First-principles data

An O atom (bonded to 1 Ga and 2 Zn; 2.51 Å from the defect) at an O vacancy (charge +2; the missing O was bonded to 1 In, 1 Ga and 1 Zn; nearest metals In at 1.9 Å, Zn at 2.0 Å, Ga at 2.5 Å, Ga at 3.1 Å and Ga at 3.3 Å) in a-InGaZnO4 obtained at a quenching rate of 270 K ps⁻¹ was studied in r2SCAN (remark: such values missed their lab check; a learned potential made the glass), where its ¹⁷O QCC (C_Q) equals 4.57 MHz and its EFG tensor asymmetry equals 0.53.
Within r2SCAN, an O atom (bonded to 2 In and 2 Zn at 1.94 to 2.36 Å) in amorphous In-Zn mixed oxide with a molar In-to-Zn ratio of 1:1 (sample 4, generated by quenching, no defect introduced) (remark: such values missed their lab check; a learned potential made the glass) is found to have a ¹⁷O QCC (C_Q) of -1.64 MHz and an EFG tensor asymmetry of 0.89.
Within r2SCAN, an O atom (bonded to 2 In and 1 Ga; 3.94 Å from the defect) at an O vacancy (charge 0; the missing O was bonded to 3 In; nearest metals In at 1.8 Å, In at 2.2 Å, In at 2.3 Å, In at 2.8 Å and Ga at 3.8 Å) in amorphous In-Ga mixed oxide with a molar In-to-Ga ratio of 3:1 (remark: such values missed their lab check; a learned potential made the glass) is found to have a ¹⁷O QCC (C_Q) of 4.85 MHz and an EFG tensor asymmetry of 0.25.
Within r²SCAN with semicore states, an O atom (bonded to 4 In at 2.13 to 2.38 Å) in amorphous mixed oxide of indium, gallium and zinc in the atomic proportions 10:1:1 (sample 4, generated by quenching, no defect introduced) (remark: such values missed their lab check; a learned potential made the glass; the sign means little, as η is near 1) is found to have a ¹⁷O QCC (C_Q) of -2.89 MHz.
Within LAK on r²SCAN geometries, an O atom (bonded to 1 In, 1 Ga and 1 Zn; 3.83 Å from the defect) at interstitial H (charge +1; as a hydroxyl; nearest metals Zn at 2.4 Å, Zn at 2.5 Å, Ga at 2.6 Å, Zn at 2.7 Å and In at 2.7 Å) in amorphous mixed oxide of indium, gallium and zinc in the atomic proportions 1:3:2 (remark: such values missed their lab check; a learned potential made the glass) is found to have a ¹⁷O QCC (C_Q) of 4.87 MHz.
Within HSE06 on r²SCAN geometries, an O atom (bonded to 1 In and 2 Ga; 3.97 Å from the defect) at interstitial H (charge -1; as H on metal; nearest metals Zn at 1.7 Å, Ga at 1.7 Å, Ga at 3.1 Å, Ga at 3.4 Å and Zn at 3.5 Å) in amorphous mixed oxide of indium, gallium and zinc in the atomic proportions 2:2:1 (remark: such values missed their lab check; a learned potential made the glass; usually not the lowest form at this charge) is found to have a ¹⁷O QCC (C_Q) of 5.75 MHz.
Within LAK on r²SCAN geometries, an O atom (bonded to 3 In and 1 Ga; 3.37 Å from the defect) at interstitial H (charge +1; as a hydroxyl; nearest metals Ga at 2.5 Å, Ga at 2.6 Å, Ga at 2.6 Å, In at 2.8 Å and In at 2.9 Å) in amorphous In-Ga mixed oxide with a molar In-to-Ga ratio of 2:1 (remark: such values missed their lab check; a learned potential made the glass) is found to have a ¹⁷O QCC (C_Q) of 2.42 MHz.
An O atom (bonded to 3 In at 2.12 to 2.18 Å) in amorphous mixed oxide of indium, gallium and zinc in the atomic proportions 5:1:3 (sample 1, generated by quenching, no defect introduced) was studied in HSE06 on r²SCAN geometries (remark: such values missed their lab check; a learned potential made the glass), where its ¹⁷O QCC (C_Q) equals 4.55 MHz.
Within HSE06 on r²SCAN geometries, an O atom (bonded to 1 In, 1 Ga and 1 Zn; 2.84 Å from the defect) at an O vacancy holding one H (charge +1; as H on metal; the missing O was bonded to 2 Ga and 1 Zn; nearest metals Zn at 1.9 Å, Ga at 1.9 Å, Ga at 1.9 Å, Ga at 3.2 Å and Ga at 3.4 Å) in amorphous In-Ga-Zn oxide (In:Ga:Zn = 1:1:4) (remark: such values missed their lab check; a learned potential made the glass) is found to have a ¹⁷O QCC (C_Q) of 5.58 MHz.
An O atom (bonded to 3 Ga at 1.84 to 1.97 Å) in am-Ga2O3 (sample 2, generated by quenching, no defect introduced) was studied in LAK on r²SCAN geometries (remark: such values missed their lab check; a learned potential made the glass; the sign means little, as η is near 1), where its ¹⁷O QCC (C_Q) equals 3.46 MHz.
An O atom (bonded to 3 In at 2.04 to 2.09 Å) in amorphous mixed oxide of indium, gallium and zinc in the atomic proportions 2:1:1 (sample 3, generated by quenching, no defect introduced) was studied in LAK on r²SCAN geometries (remark: such values missed their lab check; a learned potential made the glass), where its ¹⁷O QCC (C_Q) equals 5.55 MHz.
Within r2SCAN, an O atom (bonded to 2 In and 1 Ga; 3.15 Å from the defect) at an O vacancy holding two H (charge 0; as two H on metals; the missing O was bonded to 2 In and 1 Ga; nearest metals Ga at 1.9 Å, In at 2.1 Å, In at 2.2 Å, Ga at 3.6 Å and In at 3.7 Å) in amorphous In-Ga oxide (In:Ga = 1:1) (remark: such values missed their lab check; a learned potential made the glass) is found to have a ¹⁷O QCC (C_Q) of 5.08 MHz and an EFG tensor asymmetry of 0.64.
Within HSE06 on r²SCAN geometries, an O atom (bonded to 1 In, 2 Ga and 1 Zn; to 2 Ga and 1 Zn without the defect; 2.78 Å from the defect) at interstitial H (charge -1; as a hydroxyl; nearest metals Ga at 2.4 Å, Zn at 2.6 Å, In at 2.7 Å, Ga at 2.8 Å and In at 2.9 Å) in amorphous mixed oxide of indium, gallium and zinc in the atomic proportions 3:2:1 (remark: such values missed their lab check; a learned potential made the glass; it may ionize in a larger cell; metals trap two of the electrons, and in HSE06 such forms are almost never as stable as charge +1; the sign means little, as η is near 1) is found to have a ¹⁷O QCC (C_Q) of 2.96 MHz.
Within LAK on r²SCAN geometries, an O atom (bonded to 2 In and 2 Zn; 3.59 Å from the defect) at an O vacancy (charge +2; the missing O was bonded to 1 Ga and 2 Zn; nearest metals Zn at 2.0 Å, Ga at 2.1 Å, Zn at 2.3 Å, In at 3.5 Å and Ga at 3.6 Å) in amorphous In-Ga-Zn oxide (In:Ga:Zn = 4:2:3) (remark: such values missed their lab check; a learned potential made the glass) is found to have a ¹⁷O QCC (C_Q) of 2.91 MHz.
An O atom (bonded to 3 In and 1 Ga; 3.89 Å from the defect) at an O vacancy holding two H (charge 0; as two H on metals; the missing O was bonded to 2 In and 2 Zn; nearest metals Zn at 1.9 Å, In at 2.2 Å, Zn at 2.5 Å, In at 2.5 Å and Zn at 3.0 Å) in amorphous mixed oxide of indium, gallium and zinc in the atomic proportions 3:1:1 was studied in HSE06 on r²SCAN geometries (remark: such values missed their lab check; a learned potential made the glass), where its ¹⁷O QCC (C_Q) equals -3.44 MHz.
An O atom (bonded to 1 Ga and 3 Zn at 1.87 to 2.09 Å) in amorphous Ga-Zn mixed oxide with a molar Ga-to-Zn ratio of 1:2 (sample 2, generated by quenching, no defect introduced) was studied in LAK on r²SCAN geometries (remark: such values missed their lab check; a learned potential made the glass), where its ¹⁷O QCC (C_Q) equals -3.08 MHz.
Within r2SCAN, an O atom (bonded to 3 Ga; 2.84 Å from the defect) at interstitial H (charge -1; as H on metal; nearest metals Ga at 1.6 Å, Zn at 2.4 Å, Ga at 3.0 Å, Ga at 3.2 Å and Zn at 3.3 Å) in amorphous Ga-Zn mixed oxide with a molar Ga-to-Zn ratio of 1:1 (remark: such values missed their lab check; a learned potential made the glass; usually not the lowest form at this charge) is found to have a ¹⁷O QCC (C_Q) of -2.05 MHz and an EFG tensor asymmetry of 0.47.
Within LAK on r²SCAN geometries, an O atom (bonded to 3 Zn; 1.53 Å from the defect) at interstitial H (charge +1; as a hydroxyl; nearest metals Zn at 2.3 Å, Zn at 2.4 Å, In at 2.4 Å, Zn at 2.4 Å and In at 2.8 Å) in amorphous In-Zn mixed oxide with a molar In-to-Zn ratio of 1:2 (remark: such values missed their lab check; a learned potential made the glass) is found to have a ¹⁷O QCC (C_Q) of 3.22 MHz.
Within LAK on r²SCAN geometries, an O atom (bonded to 3 In; 2.53 Å from the defect) at interstitial H (charge -1; as H on metal; nearest metals In at 1.9 Å, In at 2.2 Å, In at 2.5 Å, In at 2.6 Å and Zn at 3.2 Å) in amorphous In-Ga-Zn oxide (In:Ga:Zn = 4:1:1) (remark: such values missed their lab check; a learned potential made the glass; usually not the lowest form at this charge; includes a lasting rearrangement of the glass) is found to have a ¹⁷O QCC (C_Q) of 4.16 MHz.
An O atom (of a hydroxyl; neighbours Zn at 2.09 Å (which has 4 O), In at 2.32 Å (5 O); H at 0.975 Å; 0.98 Å from the defect) at an O vacancy holding two H (charge +2; as one H on metal and a hydroxyl; the missing O was bonded to 3 In and 1 Zn; nearest metals Zn at 1.9 Å, In at 2.0 Å, In at 2.3 Å, In at 2.9 Å and Zn at 3.7 Å) in amorphous In-Ga-Zn oxide (In:Ga:Zn = 1:1:2) was studied in LAK on r²SCAN geometries (remark: such values missed their lab check; a learned potential made the glass), where its ¹⁷O QCC (C_Q) equals -5.80 MHz and its EFG tensor asymmetry equals 0.81.
Within r2SCAN, an O atom (bonded to 1 In and 2 Ga; 3.57 Å from the defect) at interstitial H (charge -1; as a hydroxyl; nearest metals Ga at 2.4 Å, In at 2.5 Å, In at 2.8 Å, Ga at 2.9 Å and Ga at 3.0 Å) in amorphous In-Ga mixed oxide with a molar In-to-Ga ratio of 1:2 (remark: such values missed their lab check; a learned potential made the glass; it may ionize in a larger cell; metals trap two of the electrons, and in HSE06 such forms are almost never as stable as charge +1) is found to have a ¹⁷O QCC (C_Q) of -5.16 MHz and an EFG tensor asymmetry of 0.82.
Within HSE06 on r²SCAN geometries, an O atom (bonded to 4 In; 2.67 Å from the defect) at interstitial H (charge -1; as H on metal; nearest metals In at 1.9 Å, In at 1.9 Å, In at 2.7 Å, In at 2.7 Å and In at 3.4 Å) in am-In2O3 (remark: such values missed their lab check; a learned potential made the glass; usually not the lowest form at this charge; includes a lasting rearrangement of the glass) is found to have a ¹⁷O QCC (C_Q) of 3.86 MHz.
Within HSE06 on r²SCAN geometries, an O atom (bonded to 1 In, 1 Ga and 1 Zn at 1.81 to 2.22 Å) in amorphous In-Ga-Zn oxide (In:Ga:Zn = 3:1:2) (defect-free, quenched sample 5) (remark: such values missed their lab check; a learned potential made the glass; the sign means little, as η is near 1) is found to have a ¹⁷O QCC (C_Q) of -3.74 MHz.